First-principles data

Compound & Space group & Method & Result \\
\hline
Na$_{2}$ZnS$_{2}$ & Ibam, No. 72 & r²SCAN & calculated band gap 3.10 eV \\
Tm$_{3}$AuO$_{6}$ & P-1, No. 2 & r²SCAN & formation energy -3.10 eV per atom \\